Al3As2Sb [I-4m2] | MACE-MPA-0 (machine-learned potential) | incompressibility: 67 GPa
Al2NCl [Pmn21, No. 31] | LDA | electron effective mass: 0.27 m_0